Computed values

| compound | space group | case | functional | remark | net spin on the atom (in its Voronoi cell) [electrons] |
|---|---|---|---|---|---|
| polar orthorhombic HfO₂ | Pca2₁ | F atom occupying an O lattice site neighboring a F atom occupying an O lattice site, charge +1, spin 1/2, on the O site with 3 Hf at a mean 2.10 Å and the O site with 3 Hf at a mean 2.10 Å, about C1 symmetry, nucleus: Hf with 5 O at 2.05 to 2.31 Å and 2 F at 2.17 to 2.31 Å, with the most spin | DD-PBE0 on HSE06 geometries | this charge is never the stable one; the electron may be partly the host's own | 0.270 |